Calculated properties

Compound; Symmetry; Case; Functional; Remark; Work function [eV]; lab value
SbVSe4; P2/m, monoclinic; 2D sheet, layer count 2; DFT-LDA; doubtful; 5.56; -
Hf4CN2 (100) surface; I4/mmm, tetragonal; film thickness 11.2 Å; r²SCAN; -; 2.88; -
rock-salt hafnium mononitride (001) surface; Fm-3m, cubic; film thickness 11.3 Å; r²SCAN; -; 2.18; HfN (Fm-3m): work function 3.7 eV
Cu; Fm-3m; (111) surface, 4.1 Å film; GGA-PBEsol; -; 4.85; work function 4.86 eV (single crystal, (111) face, photoelectric)